First-principles data

Compound, Space group, Functional, Remark, Result
HfWO5, Pm, PET-MAD-S 1.6 (machine-learned potential), -, highest Gamma-point phonon wavenumber of the calculated cell 980.9 cm⁻¹
HfZrSi2O8, I-4m2, PBE, -, highest Gamma-point phonon wavenumber of the calculated cell 982.6 cm⁻¹; mixing enthalpy with respect to I41/amd HfSiO4 and I41/amd ZrSiO4 0.129 meV per atom
In3Ga2N2As3, Cm, PBE, -, highest Gamma-point phonon wavenumber of the calculated cell 545.8 cm⁻¹
YSi2TaO8, I-4, PBEsol, doubtful, highest Gamma-point phonon wavenumber of the calculated cell 866.9 cm⁻¹